Formula  Case  Method  Remark  Result
OH-terminated amorphous SiO2 (4.1 OH nm⁻²)  reaction BuNH2 → C4H10N* + H* (by N-H scission, opening one of the surface's Si-O bonds; BuNH2 = butylamine), 1.45 nm² cell  rev-vdW-DF2//r2SCAN+rVV10  r2SCAN+rVV10 missed its lab check on barriers; one patch of a glass that a learned potential made; the slab has a lower form  activation barrier from the adsorbed state 1.65 eV; ETS relative to the separated reactants 0.36 eV
otherwise H-passivated Si(001)-2×1 surface with rebonded SB steps  reaction SiH2Cl2(g) → SiH2Cl* + Cl* (dissociative adsorption) at the two atoms of the upper terrace's last dimer (bare Si and bare Si), 4.73 nm² cell  HSE06-D3(BJ)//r2SCAN+rVV10  r2SCAN+rVV10 missed its lab check on barriers  activation energy from the adsorbed state 0.08 eV; ETS relative to separated reactants -0.36 eV; backward reaction barrier 2.09 eV; overall activation energy, largest rise from any state to a later one 0.08 eV